Calculated properties

crystal; symmetry; case; method; remark; result
YPdP; P6_3/mmc, No. 194; (0001) biaxial strain, ε = +1%; r2SCAN; without LO-TO splitting; highest zone-center phonon frequency 296 cm⁻¹
ScZn2Ga; P4/mmm, No. 123; -; PBEsol; -; "lowest optical phonon at the zone centre (negative if imaginary) 116.2 cm⁻¹; resistivity from phonons at 300 K (in the basal plane) 16.34 μΩ cm; resistivity from phonons at 300 K (along c) 15.27 μΩ cm; electron-phonon coupling constant λ 0.491; electrons' mean free path at 300 K 6.151 nm"
MgInAlO4; R3m; +1% uniaxial strain along [0001]; HSE06; -; calculated smallest direct gap 4.498 eV
MgCdZn2O4; I-42m; -; PBEsol; -; lowest optical phonon at the zone centre (negative if imaginary) 106.3 cm⁻¹
Ca2CuS3; Immm, No. 71; -; HSE12; -; calculated band gap 0.00 eV
Sc6Lu2InS3; C2/m, No. 12; -; HSE06; -; formation energy -1.07 eV per atom
TiRhGa; P6_3/mmc, No. 194; -; OFR2; -; density of states within about 0.2 eV of the Fermi level 0.573 states/eV per atom
Au2Zn; Cmc21; -; LDA (VWN); -; density of states within about 0.2 eV of the Fermi level 0.284 states/eV per atom
Cs2KRhCl6; Fm-3m, No. 225; -; HSE06; -; calculated band gap 3.45 eV
In6NP4As; R3, No. 146; (0001) biaxial strain, ε = -1%; mBEEF; -; calculated smallest direct gap 0.160 eV
Rh5Pt; P4/mmm, No. 123; -; PBEsol; -; density of states within about 0.2 eV of the Fermi level 1.378 states/eV per atom
Al2SnO5; Cmcm, No. 63; -; PBEsol; -; bulk modulus 176 GPa
CuNb2O6; P-1, No. 2; -; MACE-MPA-0 (machine-learned potential); not the ground state; bulk modulus 94 GPa
Ca2Co3Au; R-3m, No. 166; (10-10) biaxial strain, ε = +2%; r2SCAN; without LO-TO splitting; highest zone-center phonon frequency 235 cm⁻¹
HfO2; Pmn2_1, No. 31; +3.38% shear, axes [100] and [010]; r2SCAN+D3(BJ)-ATM; -; "energy relative to the unstrained cell 3.691 meV/atom; shear stress 3.131 GPa"
Ni6Ge2Si; P-6, No. 174; -; PBEsol; without LO-TO splitting; highest zone-center phonon frequency 386 cm⁻¹
RhCu3; I4/mmm, No. 139; -; optB88-vdW; -; volume 12.6 Å³ per atom
In5GaS8; I-4, No. 82; at 2 GPa; PBEsol; -; lowest optical phonon at the zone centre (negative if imaginary) -28.07 cm⁻¹
CaMg2Ag2; I4/mmm, No. 139; -; AM05; -; volume 23.0 Å³ per atom
LaBr2; R3m; -; vdW-DF-cx; -; lowest optical phonon at the zone centre (negative if imaginary) 95.93 cm⁻¹
LaAuZnAl2; I-4m2, No. 119; -; PBEsol; -; resistivity times mean free path, ρλ (along c) 11.94 10⁻¹⁶ Ω m²
ZnHfAs2; R-3m, No. 166; -; SevenNet-l3i5 (machine-learned potential); without LO-TO splitting; highest zone-center phonon frequency 205 cm⁻¹
Y8Si5C; I-4, No. 82; (001) biaxial strain, ε = +1.2%; r2SCAN; without LO-TO splitting; highest zone-center phonon frequency 350 cm⁻¹
LiTiRhPb; F-43m, No. 216; at 2.5 GPa; PBEsol; without LO-TO splitting; highest zone-center phonon frequency 397 cm⁻¹
Nb5VMo2; C2, No. 5; -4.5% [100] uniaxial strain, lateral dimensions fixed; r2SCAN; -; "mean distance to the nearest neighbour 2.646 Å; shortest distance from Mo to its first shell of neighbours 2.641 Å; longest distance from Mo to its first shell of neighbours 3.275 Å"
Ag2PtPd; P4/mmm, No. 123; -; LDA; -; "density of states within about 0.2 eV of the Fermi level 0.584 states/eV per atom; mean Fermi velocity 5.764 10⁵ m/s"
WOBr4; P1, No. 1; -; HISS+SOC; -; calculated band gap 1.87 eV
VNi2Al; Fm-3m; -; HSE06; -; volume 11.8 Å³ per atom
Mg3VO4; P2/c; -1.2% biaxial strain in the (100) plane; PBEsol; -; lowest optical phonon at the zone centre (negative if imaginary) 122.9 cm⁻¹
CsRbAg2Se2; P4mm, No. 99; -; PBEsol; -; calculated band gap 0.48 eV
YLu5Al2O2; I4/mmm, No. 139; -; r2SCAN; -; volume 19.5 Å³ per atom
BaCdOS; P63mc; -; r2SCAN; -; formation energy -1.91 eV per atom